Computed values

When Nb migration along the Σ5 (210)[001] symmetric tilt grain boundary in fcc Rh is calculated with GGA-PBEsol (remark: the same calculation in r2SCAN missed its lab check), the migration energy of the substitutional niobium–rhodium vacancy complex along [001] is 1.43 eV, the migration energy of the substitutional niobium–rhodium vacancy complex along [12̄0] is 1.75 eV, the Em(Nb_i) along [001], interstitial or interstitialcy is 1.34 eV and the Em(Nb_i) along [12̄0], interstitial or interstitialcy is 1.61 eV.